{"compound": "NaC₄", "space_group": "C2/m", "method": "r²SCAN+rVV10", "ρ_calc [g cm⁻³]": 1.47, "cohesive energy Ec [eV/atom]": 6.36, "total density of states (TDOS) at EF [per eV per atom]": 0.218}
{"compound": "MgBe₄S₅", "space_group": "P2₁", "method": "r²SCAN+rVV10", "ρ_calc [g cm⁻³]": 2.32, "energy relative to competing phases [meV atom⁻¹]": 49, "cohesive energy Ec [eV/atom]": 4.56}
{"compound": "Ca2InGa", "space_group": "Fm-3m", "method": "PBEsol", "ρ_calc [g cm⁻³]": 4.30, "energy relative to competing phases [meV atom⁻¹]": 31, "total density of states (TDOS) at EF [per eV per atom]": 0.45}
{"compound": "V₃O₇", "space_group": "I4/mmm", "method": "r2SCAN", "ρ_calc [g cm⁻³]": 3.80, "energy relative to competing phases [meV atom⁻¹]": 5, "cohesive energy Ec [eV/atom]": 5.92, "total density of states (TDOS) at EF [per eV per atom]": 0.11, "measured": "V3O7 (C2/c): density 3.58 g/cm³"}
{"compound": "La₄NiOs₇", "space_group": "R3̄m", "method": "r2SCAN", "ρ_calc [g cm⁻³]": 14.22, "energy relative to competing phases [meV atom⁻¹]": 50, "cohesive energy Ec [eV/atom]": 6.52, "total density of states (TDOS) at EF [per eV per atom]": 0.91}
{"compound": "Ge2S3", "space_group": "P63/mmc", "method": "vdW-DF-cx", "ρ_calc [g cm⁻³]": 4.17, "total density of states (TDOS) at EF [per eV per atom]": 0.268}
{"compound": "Fe₂O₃", "space_group": "Imm2", "method": "r²SCAN+U", "ρ_calc [g cm⁻³]": 3.27, "energy relative to competing phases [meV atom⁻¹]": 160, "measured": "Fe2O3 (R-3c): density 5.3 g/cm³ (native mineral)"}
{"compound": "Sc₃MnC₄", "space_group": "Immm", "method": "r2SCAN", "ρ_calc [g cm⁻³]": 4.33, "energy relative to competing phases [meV atom⁻¹]": -32, "cohesive energy Ec [eV/atom]": 6.27, "total density of states (TDOS) at EF [per eV per atom]": 0.25}